alpha-AuF<sub>6</sub>O<sub>2</sub>, at p = 1 GPa / HSE12s / total magnetic moment per atom 0.11 μB/atom